sigma-5 (210)[001] symmetric tilt grain boundary in fcc Ag with Te impurity, Ag substitutional site, 0.4 Å off the boundary plane, 1 solute/0.75 nm² by r2SCAN meta-GGA (remark: this method missed its lab check; may depend strongly on the coverage) => ΔE_seg (bulk Ag substitutional reference, negative = exothermic segregation) -0.45 eV